Simulation summary

Te8V5 (C2/m); r2SCAN+rVV10; magnetization M: 0.71 μ_B/atom
MoO6TeZn (P21212); r2SCAN+rVV10; magnetization M: 0.00 μ_B/atom
ILaTe (Pmmn); DFT-r2SCAN; magnetization M: 0.00 μ_B/atom
BaCCuF2O3 (Pbcm); r2SCAN+U+rVV10 (remark: the magnetic order is undecided); magnetization M: 0.12 μ_B/atom